DFT results

Crystal & Case & Theory & Remark & Result \\
\hline
a single P adatom on bare WC(0001), ending in W & - & transition-state theory on RPBE with r2SCAN+rVV10's prefactor & the same calculation in r2SCAN+rVV10 missed its lab check on barriers & hopping rate per path in the easiest direction at 25 °C 110 s⁻¹; hopping rate per path in the easiest direction at 100 °C 14000 s⁻¹; hopping rate per path in the easiest direction at 250 °C 3.5e+06 s⁻¹; hopping rate per path in the easiest direction at 400 °C 7.6e+07 s⁻¹ \\
substoichiometric antipolar Pbca ZrO2 missing 3.12% of its oxygen atoms, with the vacancies uncompensated & epitaxially constrained to the polar phase's +2% biaxially strained (111) plane, in its own most stable orientation, Zr32O62 cell & r2SCAN & not checked against measurements & smallest pseudocubic lattice constant 5.101 angstrom; second-longest pseudocubic lattice parameter 5.119 angstrom; max(apc, bpc, cpc) 5.318 angstrom \\